Computed values

| Compound | Space group | System | Theory | Result |
|---|---|---|---|---|
| TaVGa2 | Amm2 | (001) biaxial strain, ε_∥ = +1.6%, ε_⊥ = 0 | hybrid DFT (HSE06) | calculated E_gap 0.00 eV |
| HfNiCu | I4mm | - | DFT (r2SCAN) | atomic volume 14.4 Å^3/atom |